Computed values

Task: estimate the DFT-LDA result for AuI₂Cl (space group #113).
Answer: mass density 6.60 g/cc

Task: estimate the r2SCAN+rVV10 result for BiCdO2I (space group I4mm).
Answer: mass density 7.83 g/cc, decomposition energy ΔE_d (compound minus competing phases) 28 meV atom⁻¹ and cohesion energy 3.37 eV atom⁻¹